DFT results

crystal & space group & case & functional & remark & result \\
\hline
Ba4CaAg & P4/mmm & (110) surface, 11.6 Å film & r2SCAN & - & specific surface energy 0.4 J m-2 \\
Zn4AgNi (100) surface & C2/m & 17.2 Å film & r2SCAN & doubtful & DOS within ~0.2 eV of EF 0.297 states/eV per atom \\
Sn7Ru2La3 & P2/m & Al atom occupying a Sn lattice site (AlSn) (site 2 of 4), 1 in 14 & r²SCAN+SOC & - & DOS within ~0.4 eV of EF 0.596 states/eV per atom \\
GaAlSr6O2 & Fm-3m & - & OFR2 & - & DOS within ~0.4 eV of EF 0.694 states/eV per atom \\
VNbTi (110) surface & P4/nmm & 8.9 Å film & PBEsol & - & DOS within ~0.2 eV of EF 1.489 states/eV per atom \\
SrZnSb2 & P4/nmm & Ca substituting for Sr, 1 in 8 & HSE06 & - & substitution energy E_sub 0.3 eV \\
Zn2Ni4La & I4/mmm & - & r2SCAN & - & heat of formation -0.2 eV atom⁻¹ \\
CsTlTaCl6 & P3m1 & - & r2SCAN & doubtful: the cell and its end members may not have kept one structure & mixing energy relative to Cs2TaCl6 and Tl2TaCl6 in the P-3m1 structure 2.075 meV atom⁻¹ \\